Simulation summary

With LAK on r2SCAN geometries, we obtain for an In atom (bonded to 5 O; 3.19 Å from the defect) at an O vacancy (charge +2; the missing O was bonded to 2 In and 1 Ga; nearest metals In at 2.3 Å, In at 2.5 Å, Ga at 3.0 Å, In at 3.2 Å and Ga at 3.4 Å) in amorphous InGaZnO4 (remark: such values missed their lab check, which had only other elements; a learned potential made the glass) a ¹¹⁵In C_Q of -224 MHz.